Formula & Space group & Case & Theory & Average volume per atom [Å³/atom] \\
\hline
iron triantimonide skutterudite & - & - & SevenNet-0 (machine-learned potential) & 23.9 \\
IrCo3GeSi3 & R3 & +1% uniaxial strain along [11-20] & SevenNet-0 (machine-learned potential) & 12.1 \\
NbHfSTe3 & P3m1 & - & r²SCAN+rVV10 & 26.9 \\
Mg$_{2}$Zn$_{3}$O$_{5}$ & Cm & -1.2% biaxial strain in the (001) plane & r²SCAN & 11.7 \\